First-principles data

| Compound | Space group | System | experiment | Functional | Remark | Result |
|---|---|---|---|---|---|---|
| HfZr2CN2 | No. 107 | - | - | PBE | - | lattice parameter a 3.257 Å; lattice parameter c 13.91 Å; mass per unit volume 9.022 g/cm3; ⟨dNN⟩ 2.287 Å; smallest interatomic separation 2.258 Å |
| Hf2Pd (1 0 0) | No. 139 | 9.8 Å thin film | - | BLYP | - | work function φ 2.8 eV |
| NiAs-type chromium antimonide (11-20) | - | 4.0 Å thin film | - | r2SCAN | - | DOS within ~0.4 eV of EF 0.410 states/eV per atom; spin polarization near the Fermi level 65.63 %; maximum spin magnetic moment on a single atom 3.531 μB |
| β-Si3N4 | P63/m | (0001) surface, 5.9 Å film | bulk Si3N4 (amorphous): band gap = 5.0 eV (approximate value) | PBE+D3(BJ) | - | calculated electronic band gap 2.2 eV |
| GeSi2C2Sn | No. 156 | - | - | PBEsol | - | DOS within ~0.4 eV of EF 0.133 states/eV per atom |
| WMo2Si6 | No. 21 | - | - | SCAN | - | calculated electronic band gap 0.2 eV |
| In3GaBi4 (0 0 1) | No. 121 | 9.8 Å thin film | - | PBEsol | doubtful | DOS within ~0.2 eV of EF 0.181 states/eV per atom |
| CrAsBr | No. 156 | - | - | LDA | - | DOS within ~0.4 eV of EF 0.467 states/eV per atom; spin polarization near the Fermi level 64.45 %; maximum spin magnetic moment on a single atom 2.758 μB |
| Ni4As3Bi (1 0 0) | No. 44 | 5.5 Å thin film | - | r2SCAN | doubtful: it includes the strain energy of another functional's geometry | surface formation energy 0.9 J/m² |
| NbWS3Se | No. 156 | neutral H_{i} center, cell size N_atoms = 24 | - | GFN1-xTB (tight binding) | - | DOS within ~0.4 eV of EF 0.399 states/eV per atom |
| WNbS2Se2 | No. 156 | neutral Se_{S} center (next to 3 Nb), cell size N_atoms = 24 | - | optB86b-vdW | - | DOS within ~0.4 eV of EF 0.380 states/eV per atom |
| Hf2Ta3NbC6 | No. 6 | neutral V_{Hf} center (site 2 of 2), cell size N_atoms = 24 | - | r2SCAN+SOC | - | DOS within ~0.4 eV of EF 0.244 states/eV per atom |